When N on Si's site with added H near the interface of nitrided SiO2 on 4H-SiC(11-20) (2.3 Å into the 4H-SiC from interface 1) is calculated with r2SCAN (remark: one site in one model; shallow levels aren't counted; the passivant doesn't stay bonded at the defect; includes a wider rearrangement of the stack; its depth differs with its charge), the stable charge with the Fermi level at the VBM of 4H-SiC is 2 e and the stable charge with the Fermi level at the CBM of 4H-SiC is 0.00 e.